Simulation summary

Calculations on In2YLaS6 (space group No. 31) with PET-OMat-S (machine-learned potential) (remark: doubtful: the cell and its end members may not have kept one structure) yield an enthalpy of mixing ΔH_mix from the Pnma end members YInS3 and LaInS3 of 1.877 meV per atom.